At the MACE-MPA-0 (machine-learned potential) level, Cr5Te8 in C2/m (-1% biaxial strain in the (001) plane) (remark: doubtful: it relaxed to a cell whose proportions differ from the given one's by over 8%) shows an atomic volume of 25.5 Å3/atom.
At the LDA level, the zinc mercury telluride ZnHgTe2 in #156 shows a ΔH_f of -0.26 eV per atom.
According to PBEsol, the magnesium titanium oxide MgTiO3 in #148 (at the lattice parameters of MgSiO3) has a G_H of 104.0 GPa, an isotropic Young's modulus in the Voigt–Reuss–Hill (VRH) scheme of 280.8 GPa, an elastic modulus C11 of 471.7 GPa, an elastic modulus C12 of 298.7 GPa and an elastic modulus C13 of 222.6 GPa.
According to PBEsol, AlIn2Sb2As in #156 ((0001) biaxial strain, ε = -1.2%) has a cell length a of 4.365 Å, a c-axis lattice parameter of 10.86 Å, a density of 5.329 g/cc, a mean nearest-neighbour (NN) spacing of 2.621 Å, a minimum first-shell distance around Sb of 2.666 Å and a longest Sb bond length in the first coordination shell of 2.804 Å.
According to EAM (force field), the W-Ta compound WTa3 in #123 has an atomic volume of 17.3 Å3/atom.
At the PBEsol level, CuMnSb in I-4m2 (+2% uniaxial strain along [001]) shows an average strain perpendicular to the loading direction of -0.710 %.
According to PBE, the tantalum tungsten oxide TaW3O8 in #47 ((100) biaxial strain, ε = -1.5%) has a longest W bond length in the first coordination shell of 2.054 Å and an ε_⊥ (normal to the (100) plane) of 1.272 %.
According to PET-OMat-S (machine-learned potential), the barium strontium titanium oxide BaSrTi2O6 in #8 has an atomic volume of 12.9 Å3/atom.